compound; symmetry; system; method; remark; result
KLaTi2O6; P4/mmm; neutral Ti vacancy, 40-atom cell, from the pure elements; DFT (PBE); -; formation enthalpy 14.41 eV
TaPtAl2; Pmc2_1; (010) surface plane, film 11.3 angstroms in thickness; r2SCAN meta-GGA; doubtful: it includes the strain energy of another functional's geometry; surface energy 2.40 J/m^2
Ta3TiC4; Cmmm; neutral V_Ti center, 32 atoms per supercell; DFT (PBEsol); -; electronic density of states near the Fermi level (within about 0.4 eV) 0.265 states/eV per atom
Ti2NbCN2; Imm2; (010) surface plane, film 4.3 angstroms in thickness; r2SCAN meta-GGA; -; work function φ 2.84 eV
Mo2S3Se; P3m1; neutral Se vacancy, 24-atom cell; PBE+D3(BJ); -; "average nearest-neighbor outward relaxation at the defect site -0.044 angstrom; max. displacement of host atoms 0.056 angstrom"
TaNbWC3; I4mm; (110) surface, 4.4 Å film; MS2; -; work function φ 3.61 eV
ordered W0.5Mo0.5; Cmmm; (100) surface plane, film 6.4 angstroms in thickness; EAM (force field); -; surface energy 2.77 J/m^2
AlNbO4; Cmc2_1; -; r2SCAN+rVV10; doubtful; orientationally averaged effective hole mass (harmonic average) 1.343 m0
HfRuB; P-62m; -; PW91; doubtful: the average over energy may be far from the value at the Fermi level itself, and can even change the other way; electronic density of states near the Fermi level (within about 0.4 eV) 0.249 states/eV per atom
Fe2PdPtNi4; Pmm2; -; DFT-LDA; -; "electronic density of states near the Fermi level (within about 0.4 eV) 0.971 states/eV per atom; spin polarisation near the Fermi level -55.78 %; maximum atom-resolved spin moment 2.951 Bohr magnetons"
SrGaSiH; P3m1; (11-20) surface plane, film 8.4 angstroms in thickness; rSCAN; -; ionization potential (IP) 4.09 eV
Ti3C2Si; P63/mmc; neutral Ti vacancy (6-fold site), 48-atom cell; DFT (PBEsol); -; electronic density of states near the Fermi level (within about 0.4 eV) 0.270 states/eV per atom
BaPI; Cc; (010) surface plane, film 12.7 angstroms in thickness; revPBE+D3(BJ); doubtful: the cells may differ in a second way, such as a distortion that only some of them made, so their differences needn't come from the stated change; conduction band minimum below the vacuum level 3.79 eV
MnP-type RhGe; -; (100) surface plane, film 5.7 angstroms in thickness; PET-MAD-S 1.6 (machine-learned potential); -; surface energy 2.05 J/m^2
Li3Ga2AlSO5; P1; -; PBE+D3(BJ); -; electron band mass 0.40 m0
Sn4Ge3Si5; Cm; neutral V_Si center (site 1 of 5), 36 atoms per supercell; PBE0; doubtful; cell spin magnetic moment 0.001 Bohr magnetons